Computed values

With HSE06-D3(BJ)//r2SCAN+rVV10, we obtain for the reaction La-O-H* + AlMe3 → La-O-AlMe2* + CH4 (next cycle's ligand exchange; following O-H* + LaCp3 → O-La(C5H5)2* + CpH and then O-La(C5H5)2* + H2O → O-La(C5H5)(OH)* + CpH and then O-La(C5H5)(OH)* + H2O → O-La(OH)2* + CpH; the grafted La is bonded to two O and two OH of the surface) on OH-terminated α-cristobalite SiO₂(101) with 4.9 OH nm⁻² as single silanols (1.63 nm² cell) (remark: r2SCAN+rVV10 missed its lab check on barriers; the starting surface has a lower form) an activation barrier (from the adsorbed state) of 1.15 eV, a transition-state energy (relative to the separated reactants) of -0.83 eV and a reverse barrier (from the adsorbed products) of 1.16 eV. Calculations on Al(N(CH3)2)(acac) adsorbed on Al/Cu-terminated θ-CuAl2(101) (acac: acetylacetonate) with RPBE//rev-vdW-DF2 (remark: the same calculation in rev-vdW-DF2 missed its lab check) yield a formation energy (against Al(s), CH4(g), H2O(g), NH3(g) and H2(g)) of 6.71 eV.